DFT results

Calculations on the gas-phase reaction BiH2(OEt) → BiH + EtOH with transition-state theory on ωB97M(2)//PBE0-D3(BJ) (remark: not checked against measurements; the products need a change of spin) yield a common logarithm of the unimolecular rate coefficient in the high-pressure limit (s⁻¹), 200 °C of -3.3, a common logarithm of the unimolecular rate coefficient in the high-pressure limit (s⁻¹), 300 °C of -0.4 and a common logarithm of the unimolecular rate coefficient in the high-pressure limit (s⁻¹), 400 °C of 1.7.